DFT results

compound	space group	case	functional	theoretical widest gap near the Fermi level [eV]	theoretical gap between filled and empty levels [eV]
MgCd2S2Se	Cm	neutral Cd vacancy (site 4 of 4), 36-atom cell	DFT-HSE06	2.245	2.245